Computed values

- TaHfCN (101̄0) (space group P3̄m1): DFT-r2SCAN workfunction 3.34 eV
- Ir₂B₃ (101̄0) (space group P6₃/mmc): DFT-r2SCAN workfunction 5.25 eV
- Mo₃V₂H (114) (space group I4̄m2): DFT-PBEsol workfunction 3.91 eV
- GaPt₂Pd₈ (111) (space group C2/m): DFT-r2SCAN workfunction 4.99 eV
- In₄ScS₇ (100) (space group C2/m): r2SCAN+rVV10 workfunction 4.46 eV
- PtNi₂Fe (212) (space group P4/mmm): DFT-r2SCAN workfunction 4.67 eV
- TiZr₂Lu₅N₈ (101̄2) (space group P3̄m1): DFT-r2SCAN workfunction 3.15 eV
- ruthenium monoboride (101̄1) (space group P6₃/mmc): DFT-r2SCAN workfunction 4.97 eV